Simulation summary

formula	symmetry	case	method	remark	result
aluminium nitride	P63mc	periodically ordered alloy containing 1 C_N per 8 N lattice sites, wurtzite structure, neutral Al8N7C cell of symmetry Cm, in tension along [0001], other stresses relaxed	RPBE	the cell distorts with no load, and only one orientation of that was followed	true stress σ at a tensile strain of 1% 2.92 GPa; true stress σ at a tensile strain of 2.5% 7.61 GPa; true stress σ at a tensile strain of 5% 15.4 GPa; true stress σ at a tensile strain of 7.5% 22.7 GPa; true stress σ at a tensile strain of 10% 28.7 GPa; true stress σ at a tensile strain of 12.5% 32.9 GPa
hydrogenated amorphous silicon-carbon alloy (a-SiC:H) with 42 at.% H (model composition Si40C44H60)	-	reaction Si-CH3 + H2O → Si-OH + CH4 of one molecule with one Si-CH3 bond, attack at Si in 4-fold C coordination, breaking a typical 1.89 Å bond to C, which has 3 H and 1 Si nearest neighbors and bond angles of 104°, 109° and 122° with that bond	r2SCAN+rVV10	barely checked against measurements; the glass is a bond-switching model; probably about 0.2 eV too low, to judge by coupled cluster on molecules	transition state energy ETS (referenced to the free gas and pristine glass) 1.98 eV; E_act with respect to the molecule's most favorable state next to the bond 2.41 eV
regular Si-N bond near the interface of Si3N4 on the polar faces of GaN	-	1.1 Å into the amorphous Si3N4 from interface 2, the N face, (000-1), of GaN against Si3N4, total charge 0, reaction: Si-N + H2 → Si-H + H-N	RPBE	one path at one site in one model; the bonds that change differ from those named; not checked against measurements	EIS relative to neutral site + H2(g) 0.51 eV; ΔETS vs. neutral site + H2(g) 3.05 eV; energy change from the isolated neutral site and gaseous H2 to the final state 0.93 eV
gaseous ZrCl(OMe)3	-	name: chlorotrimethoxozirconium	ωB97M-V//ωB97X-D3(BJ)	-	proportion of O 2p character in the vertically ionised molecular orbital 78 %; proportion of H 1s character in the vertically ionised molecular orbital 14 %; proportion of C 2p character in the vertically ionised molecular orbital 6 %; root-mean-square orbital radius r_rms of the electron removed by vertical ionization 2.5 Å
In-Zn-O in the amorphous phase, cation composition In:Zn = 1:2	-	-	HSE06 hybrid DFT	a learned potential made the glass	CBM projected onto In, as a share of the total 22 %; CBM projected onto Zn, as a share of the total 31 %; CBM projected onto O, as a share of the total 47 %
cubic scandium trialuminide	Pm-3m	Au substituting for Al	optB86b-vdW on r2SCAN geometries	not checked against measurements	dissolution energy of Au with elemental bulk Au and Al as reference states -0.72 eV
NbSi2(10-12)-Si surface carrying an atomic N adlayer	-	surface cell area 1.53 nm²	rev-vdW-DF2	not checked against measurements; the surface itself rearranges; at best metastable in rev-vdW-DF2	average formation energy per adsorbate at a coverage of 12.4 nm⁻², relative to gas-phase N2 -0.83 eV
low-cristobalite SiO2 (101) facet terminated by single silanols at 4.9/nm²	-	surface O atom (bonded to Si; accepting an H bond from N, accepting 2 H bonds from O; 0.1 Å below the adsorbate-free surface's top heavy atom) beside reacted Ta(NtBu)(NMe2)3 (turned into C10H29N4Ta (with H2 from the slab, on O)), 0.61 nm⁻² coverage	r2SCAN+rVV10	other products may be lower	oxygen–silicon bond length 1.58 Å; shortest H-bond length H···A (accepted from O) 1.81 Å; H···acceptor distance of the hydrogen bond accepted from N 1.80 Å
elementary step Al(C2H5)2Cl* + * → Al(C2H5)2* + Cl* on RuAl(100) with Al termination	-	-	harmonic transition-state theory on r2SCAN+rVV10//rev-vdW-DF2	the same calculation in rev-vdW-DF2 missed its lab check on barriers; the saddle has no imaginary mode on a rigid slab	decadic logarithm of the forward rate coefficient in s⁻¹ at 200 °C 6.3; decadic logarithm of the forward rate coefficient in s⁻¹ at 300 °C 7.5; decadic logarithm of the forward rate coefficient in s⁻¹ at 400 °C 8.4; lg(k_rev/s⁻¹) at 300 °C, site-normalised, unit coverages 12.3; base-10 logarithm of the reactive sticking coefficient at 300 °C 0.0
disordered RuO2 layer on Ru(0001), with 3.8 OH per nm² (a model of ruthenium's native oxide)	-	reaction Ru(tmm)(CO)3 → Ru(tmm)(CO)2* + CO (Ru(tmm)(CO)3 = tricarbonyl(trimethylenemethane)ruthenium) at a full inhibitor layer of (dimethylamino)trimethylsilane (bound by SiMe3(NMe2) + H* → SiC3H9* + C2H7N; 2.5 per nm²), cell footprint 1.57 nm², gas pressure set to 10 Pa	transition-state theory on optB88-vdW//r2SCAN+rVV10	not checked against measurements; a surface atom is drawn up, over an unknown barrier; from a constrained structure, not a true saddle; its electronic state is in doubt; one patch of a glass that a learned potential made; the true top may be higher; with estimated vibrations	Arrhenius activation energy referenced to the adsorbed state at 250 °C 2.05 eV; decadic logarithm of the rate coefficient in s⁻¹ for reaction out of the adsorbed state at 250 °C -7.3; log10 of the reactive sticking probability at 250 °C -19.6
β-Si3N4(0001) with NH2 and NH coverages of 6.0 and 6.0 nm⁻²	-	band of the antisymmetric Si-C stretch of CH3 bonded to Si (mixed with the rock of CH3 bonded to Si; skeletal bend at Si bonded to two C, Cl and N; one mode per cell) at the reacting site after the step N-H* + SiMe3Cl → N-SiMe2Cl* + CH4, cell area 1.5 nm²	r2SCAN+rVV10	such values missed their lab check in r2SCAN+rVV10; the product may have lower forms	harmonic normal-mode frequency 797 cm⁻¹; harmonic frequency with H replaced by D 711 cm⁻¹
the aqueous cleavage of the Si-N bond of SiF3-N(SiH3)2 (a cluster model of silicon nitride) by water (helped by NH3)	-	3 further explicit waters, etchant at 1 mol/L, associative path	ωB97M-V/SMD//B3LYP-D4	this method missed its lab check	E_elec(RC) rel. to isolated reactants -29.8 kJ/mol; ΔEel (separated reactants → INT1 adduct) -60.9 kJ/mol; electronic energy of the second transition state (2 hydrogen transfers) with respect to the isolated reactants -58.6 kJ/mol; E_elec rel. to isolated reactants (2nd intermediate, adduct) -118.8 kJ/mol; electronic energy of the third transition state (hydrogen transfer) with respect to the separated reactants -47.2 kJ/mol; ΔE_elec of the adduct intermediate Int3 vs. separated reactants -62.8 kJ/mol
La_i in amorphous ZrO2	-	charge q = +3, EF − E_VBM = Eg/2, mean of the per-cell minimum-energy sites	r2SCAN+rVV10 on r2SCAN geometries	not checked against measurements; a learned potential made the glass	incorporation energy with respect to bulk La -6.36 eV; solution energy with a gas-phase La atom as reference -10.58 eV
MoO2Br2···Si(OSiH3)3 reactant complex on the gas-phase pathway to MoO2Br + SiBr(OSiH3)3	-	doublet; second reactant: a molecular model of an E′ centre, which is a threefold Si with an unpaired electron; surface modeled: silica	PW6B95-D3(BJ)//ωB97X-D3(BJ)	not checked against measurements	enthalpy change from the free reactants at 298 K -39.9 kJ/mol
single Ne atom on free-standing nanoporous graphene (one hexagon of six C atoms removed, 6 pore-edge atoms substituted by O)	-	at the transition state for permeation	r2SCAN+rVV10	-	deformation energy E_def of the sheet 0.00 eV; net spin magnetic moment μs 0.00 Bohr magnetons
CF2 on clean Ir(111)	-	molecularly adsorbed at 0.98 per nm²	rev-vdW-DF2	-	minimum C-Ir distance between adsorbate C and surface Ir 2.07 Å